DFT results

InCdSbS (R3m), n-type conduction | HSE06 with spin–orbit coupling | S (300 K, doping 1e+18 cm⁻³): -100 μV K⁻¹ | S (300 K, doping 1e+19 cm⁻³): -70 μV K⁻¹ | S (300 K, doping 1e+20 cm⁻³): -26 μV K⁻¹